First-principles data

Compound & System & Functional & Result \\
\hline
transition state in the aqueous cleavage of the Ge-Si bond of GeH(SiH3)2-SiH3 (a cluster model of SiGe) by water (helped by H3PO4) & 3 further explicit waters, etchant at 1 mol/L, direct path with no adduct; at this point: Ge-O forms, Ge-Si breaks and 2 H transfers & B3LYP-D4/C-PCM & length of the Ge–Si bond to the leaving group 3.296 Å; modulus of the imaginary frequency ω_i 1005 cm⁻¹; incipient Ge–O bond length 1.996 Å; attack angle relative to the bond to the leaving group 176 degrees \\
Ge(SiH3)(OH)F-SiH3 + H2O (aq), TS3 of Ge-Si cleavage, SiGe cluster model & 3 further explicit waters, in pure water, associative path; at this point: 2 H transfers & B3LYP-D4/C-PCM & length of the Ge–Si bond to the leaving group 4.107 Å; modulus of the imaginary frequency ω_i 916 cm⁻¹ \\
transition structure of aqueous-phase Ge-Si bond cleavage in GeH2(SiH3)-SiH3, a cluster representing SiGe, by HF2⁻ & 6 further explicit waters, etchant at 1 mol/L, direct path with no adduct; at this point: Si-F forms, Ge-F forms, Ge-Si breaks and H transfer & B3LYP-D4/C-PCM & length of the Ge–Si bond to the leaving group 3.261 Å; modulus of the imaginary frequency ω_i 506 cm⁻¹; incipient Ge–F bond length 1.888 Å; attack angle relative to the bond to the leaving group 168 degrees \\
first intermediate in the aqueous oxidation of the Ge-Si bond of GeH(OH)2-SiH3 (a cluster model of SiGe) by H2O2 with HF & 3 further explicit waters, etchant at 1 mol/L, its parts already together, multistep oxidation; at this point: with the bond broken and nothing in its place & B3LYP-D4/C-PCM & length of the Ge–Si bond to the leaving group 5.322 Å \\
first TS in the aqueous-phase, NH3-promoted hydrolysis of the Ge-Si bond of SiGe modeled as the cluster Ge(OH)3-SiH3 & 3 further explicit waters, etchant at 1 mol/L, associative path; at this point: Ge-O forms and H transfer & B3LYP-D4/C-PCM & length of the Ge–Si bond to the leaving group 2.395 Å; modulus of the imaginary frequency ω_i 759 cm⁻¹; incipient Ge–O bond length 2.167 Å; attack angle relative to the bond to the leaving group 88 degrees \\